PET-OMat-S (machine-learned potential) run on potassium magnesium antimonide (KMgSb) (P4/nmm, #129), -1% isotropic strain within the (001) plane finished: lowest optical phonon at the zone centre (negative if imaginary) = 73.50 cm⁻¹
PET-OMat-S (machine-learned potential) run on scandium aluminum gallium nitride (ScAlGa2N4) (Pm, #6) finished: lowest optical phonon at the zone centre (negative if imaginary) = 129.6 cm⁻¹
SevenNet-0 (machine-learned potential) run on Ce2SnSiO8 (I-4m2, #119), -2% isotropic strain within the (110) plane finished: lowest optical phonon at the zone centre (negative if imaginary) = 75.51 cm⁻¹
PBEsol run on Th2BiO2I (P4mm, #99) finished: lowest optical phonon at the zone centre (negative if imaginary) = 74.00 cm⁻¹
LDA+U run on lead hafnium titanium oxide (Pb2HfTiO6) (Imm2, #44) finished: lowest optical phonon at the zone centre (negative if imaginary) = -101.3 cm⁻¹
PBEsol run on MgAl3 intermetallic (Cmmm, #65) finished: lowest optical phonon at the zone centre (negative if imaginary) = 113.2 cm⁻¹
PET-OMAD-S (machine-learned potential) run on ZnGeI6, sheet finished: lowest optical phonon at the zone centre (negative if imaginary) = 35.03 cm⁻¹
EAM (force field) run on FeCo2Pd intermetallic (P-6m2, #187) finished: lowest optical phonon at the zone centre (negative if imaginary) = 75.24 cm⁻¹
SevenNet-l3i5 (machine-learned potential) run on GeMoCSn (P3m1, #156) finished: lowest optical phonon at the zone centre (negative if imaginary) = 32.90 cm⁻¹
PET-OMAD-S (machine-learned potential) run on hexagonal-diamond germanium, -1.5% [11-20] uniaxial strain finished: lowest optical phonon at the zone centre (negative if imaginary) = 57.19 cm⁻¹
LDA run on Hg2Sn intermetallic (Fm-3m, #225) finished: lowest optical phonon at the zone centre (negative if imaginary) = 63.90 cm⁻¹
PET-OMAD-S+D3(BJ) (machine-learned potential) run on CuPt-ordered InGaSb2 (R3m) finished: lowest optical phonon at the zone centre (negative if imaginary) = 32.24 cm⁻¹